1. rock-salt PbS (001), thickness t = 17.5 Å: DFT-PBEsol electron affinity 3.54 eV; vs expt.: PbS (Fm-3m): electron affinity 4.6 eV (300 K)
2. Rb2SnBr2I4 (space group Imm2): DFT-PBE density 4.031 g/cm³, mean distance to the nearest neighbour 3.065 Å, lattice constant a 8.257 Å, lattice constant b 11.74 Å, lattice constant c 8.135 Å, mean distance from Rb to its 12 nearest neighbours 4.117 Å